Formula, Case, Functional, Remark, Result
zinc-blende carborundum, "yttrium-for-carbon substitution, charge state +3, off-center Y, free-carrier scattering neglected, defect concentration 1×10²⁰ cm⁻³", r²SCAN + T-matrix and Boltzmann transport, this method missed its lab check on dopants that give free carriers; may not be converged in the phonon mesh, lattice thermal conductivity at 300 K with defect scattering from the mass difference only 218 W/(m K)
sapphire (aluminum(III) oxide), "barium-for-aluminum substitution, charge state -1, off-center Ba, free-carrier scattering neglected, defect concentration 1×10²⁰ cm⁻³", r²SCAN + T-matrix and Boltzmann transport, this method missed its lab check on dopants that give free carriers; the defect's scattering is probably a little low, κ_lat perpendicular to c at 300 K 25.4 W/(m K); lattice thermal conductivity along the c axis at 300 K 26.4 W/(m K)
2H-aluminium nitride, "antimony-for-aluminum substitution, -2 charge state, 1 × 10²⁰ defects per cm³, excluding scattering by free carriers, isotropic average", r²SCAN + T-matrix and Boltzmann transport, this method missed its lab check on dopants that give free carriers; the defect's scattering is probably a little low, phonon thermal conductivity at 300 K with defect-induced force-constant changes but no mass difference 111 W/(m K)